r²SCAN predicts that GaTi63 in No. 42 has a magnetization M of 0.00 μB per atom.
r²SCAN gives zirconium monosulfide(001) surface in No. 129 a WF of 3.35 eV.
r²SCAN gives Co13Fe4Nd2(11-23) surface in No. 160 an E_surf of 1.99 J m-2.
r²SCAN predicts that Ca3Rh4Sn4(411) surface in No. 217 has an E_surf of 1.14 J m-2.
r²SCAN predicts that CaGa6Pd4(10-10) surface in No. 187 has an E_surf of 1.01 J m-2.
G0W0 from r2SCAN predicts that α-SrSiO3 in C2/c has a quasi-particle gap from single-shot GW of 7.85 eV.
RPBE predicts that CNTi2(10-14) surface in No. 166 (slab: large) has a RPBE-calculated hydrogen adsorption energy ΔE_H* of 0.145 eV.
r²SCAN gives O32SiTi15 in No. 1 a shear modulus of 86 GPa and a Young modulus of 224 GPa.
r²SCAN predicts that ScTi3N4 in Cmmm has a formation enthalpy of -1.99 eV per atom.
r²SCAN predicts that Bi in dilute solid solution in AlCo2Si2 in No. 164 has an enthalpy of dissolution per Bi atom of 3.20 eV, a Bi dissolution enthalpy under solute-saturated conditions of 3.20 eV and a lattice volume change per dissolved bismuth atom of 14.1 Å^3.
r2SCAN+rVV10 predicts that BiSc6Se4 in No. 63 has an elongation of the equilibrium crystal shape of 1.16, an ECS flatness of 1.043, a Wulff area fraction of the main facet family of 52 %, a weighted surface energy γ̄ (Wulff shape) of 0.86 J m-2, an energy of formation of a 5 nm nanocrystal of -1.341 eV per atom and an ECS sphericity of 0.88.
r2SCAN+rVV10 predicts that Ga2LaMg5 in No. 71 has a shear modulus of 35 GPa and a Young modulus of 85 GPa.
r2SCAN+rVV10 gives Ag3BiTe3 in No. 148 a magnetization M of 0.00 μB per atom.
r²SCAN gives Ba2Mg15Al2 in R-3m a formation enthalpy of -0.06 eV per atom.
HSE06 gives PbZrO3 in Amm2 a computed smallest direct gap of 4.01 eV, a density ρ of 7.88 g cm⁻³ and an energy relative to competing phases of 49 meV/atom. As measured, PbZrO3 (Pbam) has a density of 8.3 g/cm³.
r²SCAN gives Nb6PdRu(111) surface in No. 200 an E_surf of 2.65 J m-2.